Calculated properties

Formula  Space group  Functional  Calculated E_g [eV]  lab value
Al₂SnO₅  Cmcm  GW (G0W0 from r²SCAN)  6.2  -
NaSr3Br7  Cmcm  HSE06  5.0  -
CuAu3  Pm-3m  r²SCAN  0.0  band gap = 0 eV (ordered L1_2, metallic, no gap)
Cs2Cd2AsP  P4mm  HSE06  0.9  -
KSb₅S₈  Pc  r²SCAN+rVV10  1.8  optical gap = 1.82 eV (crystalline)
Cs₂RhCl₂F₄  I4/mmm  HSE06  2.0  -
GdSbS  P4/nmm  HSE06  0.0  -
BaPdZrS₃  P2₁/m  HSE06  0.4  -
Cs₂GdScS₄  P3̄m1  HSE06  2.9  -
Ni3TeSe  P21/m  HSE06  0.0  -
Rb2GaF5  P4/mmm  r²SCAN  6.7  -
CuPtAsSe2  Cmc21  HSE06  0.0  -
K₂TeBr₂Cl₄  I4/m  HSE06  3.0  -
LaAu2In  P63/mmc  r²SCAN  0.0  -
NbCuGeSi  P4/nmm  r²SCAN  0.0  -
Ti₆CO₃N₂  C2/m  r²SCAN  0.0  -